Simulation summary

the water-solvated [Hf(C6H4NO2)(OH)3(H2O)2] complex (capped octahedral, singlet, ligand bound by 1 carboxyl O and 1 ring N; ligand, in any protonation state: picolinate) was studied in ωB97M-V/SMD//B3LYP-D4 with no outer waters, where its Hf-O(carboxyl) bond order (Wiberg) equals 0.44, its Hf–N(ring) WBI equals 0.32, its lowest Wiberg index between hafnium and a hydroxo ligand equals 0.74, its largest Hf–hydroxide Wiberg bond order equals 0.78, its smallest Hf–O(water) Wiberg bond index (WBI) equals 0.29 and its largest Wiberg index between hafnium and any aqua ligand equals 0.30.